Ge4 Hf3 Ti4 Zr1 in Amm2 by r2SCAN => mean interatomic distance between zirconium and its 5 nearest neighbouring atoms 2.779 Å